BaLuCuSe₃ (No. 63) by PET-MAD-S 1.6 (machine-learned potential) => lowest zone-center optical phonon frequency (negative if imaginary) 49.69 cm^-1
RbHS (No. 63), at 1.5 GPa by r²SCAN => lowest zone-center optical phonon frequency (negative if imaginary) 54.76 cm^-1, average high-frequency dielectric constant 2.868, directionally averaged long-wavelength refractive index 1.693
ordered Si₀.₅Sn₀.₅ (No. 186) by HSE => lowest zone-center optical phonon frequency (negative if imaginary) 30.94 cm^-1
InCl (Cmcm) by GGA-PBEsol => lowest zone-center optical phonon frequency (negative if imaginary) 24.44 cm^-1